| crystal | case | functional | remark | ⁷¹Ga quadrupolar coupling constant C_Q [MHz] | quadrupole asymmetry parameter η |
|---|---|---|---|---|---|
| low-density amorphous structure of InGaZnO4 at 5.53 grams per cubic centimetre | Ga atom (bonded to 4 O; 2.89 Å from the defect) at interstitial H (charge -1; as H on metal; nearest metals Ga at 1.7 Å, Ga at 2.0 Å, Zn at 2.9 Å, Ga at 2.9 Å and Ga at 3.4 Å) | DFT (r2SCAN) | such values missed their lab check; a learned potential made the glass; usually not the lowest form at this charge; includes a lasting rearrangement of the glass | -9.3 | 0.08 |